formula  symmetry  case  theory  calculated minimum direct band gap [eV]
Li2MoO6Te  P21/c  r2SCAN-optimized structure  G0W0 from PBE  5.19